When an ordered monolayer of the thiol C8H18S (R-SH → RS* + H*, R = octyl, H* on a surface anion) on unfunctionalized RuO₂(110) (coverage 3.4 molecules nm⁻², 2 per surface cell) is calculated with optB88-vdW on rev-vdW-DF2 geometries (remark: this kind of calculation missed its lab check; r2SCAN+rVV10's magnetism here may be an artefact; such changes were mostly too negative; noisy by about 0.05 eV; without spin, though the layer may be magnetic), the Φ_coated − Φ_uncoated is -0.83 eV.
We ran HSE06 ΔSCF on r2SCAN geometries on a Ga atom (neighbours O at 1.81, 1.85 and 1.93 Å; H at 1.57 Å; nearest metal Ga at 3.08 Å; 1.57 Å from the defect) at an O vacancy holding one H (charge -1; as H on metal; the missing O was bonded to 2 Ga and 1 Zn; nearest metals Zn at 1.6 Å, Ga at 1.7 Å, Ga at 1.9 Å, Ga at 3.2 Å and Ga at 3.2 Å) in a-In–Ga–Zn–O with cation ratio In:Ga:Zn = 1:4:1 (remark: not checked against measurements; a learned potential made the glass; metals trap two of the electrons, and in HSE06 such forms are almost never as stable as charge +1; without the cell's charged background, about 0.2 eV higher per unit of positive charge) and found that its Ga 2p XPS binding energy shift vs. the mean over Ga atoms in the defect-free film is -0.42 eV.
We ran rev-vdW-DF2 on the band of the symmetric N-C stretch of CH3 bonded to N (3 modes per cell) at the reacting site after the step Ge-H* + Hf(NMe2)4 → Ge-Hf(NMe2)3* + HNMe2 on fully H-covered Ge(111) surface (one terminal H per first-layer Ge) (in-plane cell area of 1.2 nm²) (remark: not checked against measurements; the product may have lower forms) and found that its per-cell infrared absorption intensity for light polarized normal to the surface is 9.9 km/mol.
We ran HSE06-D3(BJ)//r2SCAN+rVV10 with a ωB97M-V cluster correction on the reaction O-H* + O-AlMe(OiPr)* → (O)2Al(OiPr)* + CH4 (later ligand exchange; following O-H* + AlMe2(OiPr) → O-AlMe(OiPr)* + CH4; the grafted Al is bonded to one O and one OH of the surface) on (OH + H)/Si(100)-(2×1) at one pair per dimer with all OH along the same edge of the row (in-plane supercell area of 1.18 nm²) (remark: not checked against measurements) and found that its energy of the separated products relative to the initial state is -0.30 eV, its reaction energy with the products still adsorbed is -0.44 eV and its E_des of the gas-phase product is 0.14 eV.